Formula; Case; Functional; Shortest Ca-Mo distance [Å]; Deformation energy of the sheet [eV]
lone Ca atom on a free-standing 1H-MoS₂ sheet, one layer thick, with Re substituting for one Mo; at the energy maximum along the penetration reaction coordinate; r2SCAN+rVV10; 2.85; 7.64